Calculated properties

| crystal | space group | case | theory | distance from Cl to Si (the 2 nearest Si) [Å] | distance from Cl to Si (the 3rd to 4th nearest Si) [Å] |
|---|---|---|---|---|---|
| diamond cubic Si | Fd3̄m | Cl in an interstitial position, in the q = +1 charge state | r2SCAN meta-GGA | 2.14 | 2.83 |